Computed values

We ran LAK on interstitial O in a stack of monoclinic HfO2(010) between TiN(001) electrodes with 3.7 more O per nm² (2.0 Å from the electrode's outer plane at interface 2, 9.4×10¹³ per cm²) (remark: one site in one model; not checked against measurements) and found that its formation energy at the electrode's Fermi level (against O2 molecules) is -2.28 eV.
We ran r2SCAN-D4/SMD//B3LYP-D4 with 12 explicit outer waters on the aqueous half-reaction [VO2Cl(OH)]⁻ + H2O + e⁻ ⇌ [VOCl(OH)3]²⁻ (remark: the method's mean absolute error on like measurements is 0.30 V) and found that its standard reduction potential vs SHE is -0.39 V.
When O at the Σ3(111)[1-10] symmetric tilt CTB of fcc Al (solute in interstitial positions, 7.24 per nm² of boundary area) is calculated with r2SCAN meta-GGA (remark: the solute's site lies off the boundary plane), the shortest O-Al distance is 1.88 Å and the expansion normal to the boundary, relative to the clean one is 0.40 Å.
When gaseous pyrrole⁺ (doublet, cation of: pyrrole) is calculated with ωB97X-D3(BJ), the C-H bond length is 1.082 Å, the shortest C-C bond length is 1.367 Å, the longest C-C bond length is 1.430 Å, the N-C bond length is 1.356 Å and the N-H bond length is 1.011 Å.
We ran HSE06 ΔSCF on r2SCAN geometries on a Mg–vacancy defect pair (MgAl–VN) in AlN (aluminium nitride) (charge +2, atom: N with 3 Al at 1.83 to 1.88 Å and 1 Mg at 1.98 Å, 2.0 Å from the defect) (remark: such values missed their lab check) and found that its core-level N 1s binding-energy shift (relative to the perfect crystal) is 0.32 eV.
When H2O on clean Ta-terminated θ-TaN(0001) (undissociated, 1.12 molecules/nm²) is calculated with r2SCAN+rVV10 (remark: the surface is metastable, as it has a lower form; at best metastable, as a reacted form is lower in r2SCAN+rVV10), the shortest bond from adsorbate O to surface Ta is 2.24 Å and the largest change in O-H bond length on adsorption is 0.011 Å.
We ran LAK ΔSCF on r2SCAN geometries on an O atom (of a hydroxyl; neighbours Ga at 1.94 Å (which has 4 O), Zn at 2.00 Å (4 O), In at 2.34 Å (5 O); H at 1.005 Å; 1.0 Å from the defect) at an O vacancy holding two H (charge +2; as one H on metal and a hydroxyl; the missing O was bonded to 2 In and 1 Zn; nearest metals In at 2.1 Å, In at 2.1 Å, Zn at 2.6 Å, Zn at 3.6 Å and Zn at 3.6 Å) in underdense amorphous InGaZnO4 of density 5.53 g/cm³ (remark: a learned potential made the glass; without the cell's charged background, about 0.2 eV higher per unit of positive charge) and found that its core-level O 1s binding-energy shift (relative to its element's mean in the defect-free film) is 2.49 eV.
When a 5-layer stack of BN in Ab Bc Ca Ac Cb stacking (sites labeled bottom to top, uppercase for anions and lowercase for cations) is calculated with DFT-LDA (remark: not checked against measurements), the lattice constant (fixed at the lone layer's) is 2.489 Å, the electrostatic potential step (vacuum above minus below) is 449.7 mV and the out-of-plane 2D polarization (positive upward) is 3.982 pC/m.
We ran rev-vdW-DF2 on the elementary step HCOO* + * → CO2* + H* on Ru(10-11) (remark: this method missed its lab check) and found that its activation barrier from the adsorbed reactant is 0.58 eV.
When the reaction Ru(chd)(CO)3 → Ru(chd)(CO)2* + CO (Ru(chd)(CO)3 = tricarbonyl(1,3-cyclohexadiene)ruthenium) at a full inhibitor layer of (dimethylamino)trimethylsilane (bound by SiMe3(NMe2) + H* → SiC3H9* + C2H7N; 2.8 per nm²), less one molecule per cell, on amorphous SiO2 with 4.1 OH per 100 Å² of surface (1.45 nm² supercell, gas pressure 10 Pa) is calculated with transition-state theory on rev-vdW-DF2//r2SCAN+rVV10 (remark: not checked against measurements; one patch of a glass that a learned potential made; the slab has a lower form; with estimated vibrations), the Arrhenius activation energy of the reaction from the adsorbed state (250 °C) is 1.69 eV, the log10 of the rate constant of the reaction from the adsorbed state in s⁻¹ (250 °C) is -2.4 and the log10 of the reaction probability per collision (250 °C) is -16.1.
We ran HSE06 hybrid DFT on an O vacancy with added H near the interface of La-doped HfO2/SiO2 on Si(001) (0.2 Å into the amorphous HfO2 from interface 2, the first interface of SiO2 with HfO2) (remark: one site in one model; includes a wider rearrangement of the stack; a lower structure may be missing; not checked against measurements) and found that its binding energy (positive if bound) relative to interstitial H 4.2 Å into the amorphous HfO2 (Fermi level at the CBM of Si) is -0.49 eV.
We ran B2GP-PLYP-D3(BJ)//ωB97X-D3(BJ) on gaseous Ir(CO)(PF3)⁺ (singlet, cation of: carbonyl(trifluorophosphine)iridium) and found that its electronic energy of the triplet relative to the singlet is 0.70 eV.
When the complex of Ni(CH2CHCH2)Cl with SiH2ClCH2CHCH2 formed when Ni(CH2CHCH2)2 and SiH2Cl2 exchange ligands in the gas phase (2S+1 = 1) is calculated with PW6B95-D3(BJ)//ωB97X-D3(BJ) (remark: not checked against measurements), the enthalpy at 298 K relative to the separated reactants is -32.3 kJ/mol.
When tetrakis(tert-butoxo)hafnium adsorbed on a full inhibitor layer of bis(dimethylamino)dimethylsilane (bound by SiMe2(NMe2)2 → SiC4H12N* + C2H6N*; 1.3 per nm²) on clean (110) surface of tungsten (lateral cell area: 1.48 nm²) is calculated with r2SCAN+rVV10 (remark: not checked against measurements), the molecular adsorption energy (negative if bound) is -0.92 eV.
We ran r2SCAN+rVV10//rev-vdW-DF2 on the N2H4* + Cl* → NH2NH* + HCl* step on the (111) surface of Cu (remark: not checked against measurements) and found that its reaction energy (each species adsorbed separately) is 1.31 eV.
We ran B2GP-PLYP-D3(BJ)//ωB97X-D3(BJ) on the gas-phase ion-pair formation e⁻ + Zr(MeCp)Me(OMe) → ZrMe(OMe)⁺ + MeCp⁻ + e⁻ (remark: not checked against measurements) and found that its thermochemical threshold energy at 0 K is 8.96 eV.
When the removal of one surface atom as H2O(g) on initially bare monoclinic HfO2(-111), after adsorbing 3.1 HBr per nm² (1.31 nm² cell) is calculated with r2SCAN+rVV10 (remark: not checked against measurements; a rebuilt layer, which a real surface needn't reach; an upper bound), the removal energy (at the easiest site found, with any ligands taken from the surface) is 1.43 eV.
We ran r2SCAN on r2SCAN+rVV10 geometries on a freestanding ZrO2 membrane with (001) faces and 6 cation layers, derived from the polar oIII polymorph (Pca2_1) ([001] polar axis, 1×2 in-plane cell, 1 F⁻ per 53 Å² cell added to the positive side, each paired with one F replacing O on the negative side) (remark: not checked against measurements) and found that its energy of the crystal that it was cut from relative to the bulk monoclinic (P21/c) phase is 50.0 meV per cation and its vacuum level at the polarization's positive face minus that at its negative face is 0.45 eV.
We ran LAK on r2SCAN geometries on an O atom (bonded to 2 In, 1 Ga and 1 Zn; 3.09 Å from the defect) at an O vacancy (charge 0; the missing O was bonded to 3 In; nearest metals In at 1.8 Å, In at 1.9 Å, In at 2.5 Å, In at 3.2 Å and Zn at 3.5 Å) in amorphous InGaZnO_x (In/Ga/Zn molar ratio 2/1/2) (remark: such values missed their lab check; a learned potential made the glass) and found that its quadrupole coupling C_Q of ¹⁷O is 2.65 MHz.
We ran scalar-relativistic PBE0 on an isolated pair of neutral Lu and Tl atoms (lowest electronic state found, spin-unrestricted) (remark: unlike r2SCAN's) and found that its net number of unpaired spins (0.6 Å apart) is 0.00, its net number of unpaired spins (0.8 Å apart) is 0.00 and its net number of unpaired spins (1.5 Å apart) is 2.
When gaseous Ag(Me-amd) (name: (N,N'-dimethylacetamidinato)silver) is calculated with ωB97M-V//ωB97X-D3(BJ) (remark: not checked against measurements), the vertical ionization energy is 6.78 eV, the adiabatic ionization energy is 6.59 eV, the vertical electron affinity is 0.44 eV, the adiabatic electron affinity (the anion is rearranged) is 0.83 eV and the anion vertical detachment energy (the anion is rearranged) is 1.46 eV.
We ran PBE0-D3(BJ)//ωB97X-D3(BJ) on the reaction CClBr2(g) + e⁻ → CBr2(g) + Cl⁻(g) (remark: not checked against measurements) and found that its thermochemical threshold energy at 0 K is -0.35 eV.
When the surface step SiIOC(CH3)(CHC(CH3)(O))* → SiOC(CH3)(CHC(CH3)(O))* + I* on the Ni/Si-terminated NiSi(111) surface is calculated with optB88-vdW//rev-vdW-DF2 (remark: not checked against measurements; the surface itself rearranges), the reaction energy (each species adsorbed separately) is -0.40 eV.
We ran ωB97M-V//ωB97X-D3(BJ) on the gas-phase dissociative electron attachment e⁻ + Ru(MeCp)H → RuH + MeCp⁻ (remark: not checked against measurements) and found that its thermochemical threshold energy at 0 K is 2.12 eV.